Computed values

| Compound | Space group | Functional | Result |
|---|---|---|---|
| Ba4NTe2Cl | P4mm | r2SCAN+rVV10 | calculated band gap 0.87 eV |
| V2Si | I422 | r2SCAN | net magnetization 0.00 μ_B/atom |
| Cu3Pd2Gd | Imm2 | r2SCAN | volume 15.8 A^3/atom |
| MnNi3Ga3Si2 | Cm | r2SCAN | maximum local magnetic moment 2.75 μB; saturation magnetisation μ_0M_s 0.00 T; magnitude of the spin polarization at the Fermi level 0.0 %; E(lowest non-FM order) − E(FM) -62 meV per magnetic atom |